Ni2CoSi6 (P-3m1, trigonal) | PBE | lattice parameter a: 3.821 Å | c: 9.334 Å
ordered TaWGe1.5Si2.5 (Pm, monoclinic) | r2SCAN | lattice parameter a: 4.663 Å | unit-cell parameter b: 4.642 Å | c: 8.062 Å
Nb2Ti3CN4 (Cm, monoclinic), substitutional Bi on the Nb site (next to 2 C and 4 N), 1 in 6 | r2SCAN | lattice parameter a: 10.29 Å | unit-cell parameter b: 3.095 Å | c: 7.624 Å | average of the 6 shortest interatomic distances from the doping site: 2.340 Å | change in average atomic volume: 3.757 %
CdZnO2 (P3m1), Al substituting for Zn, under -2.4% of biaxial strain in the (0001) plane (on the ordered crystal's own axes), 1 in 9 | PBEsol | lattice parameter a: 3.292 Å | c: 5.758 Å | average of the 4 shortest interatomic distances from the doping site: 1.808 Å | change in average atomic volume: -0.025 %